First-principles data

Q: What does PBE+D3(BJ) give for InGaAl2N4 (indium gallium aluminum nitride) (No. 111)?
A: The mean electron mass is 0.21 m_e.

Q: What does PET-OMAD-S (machine-learned potential) give for K2AgInBr6 (potassium silver indium bromide) (No. 225)?
A: The bulk modulus is 28 GPa.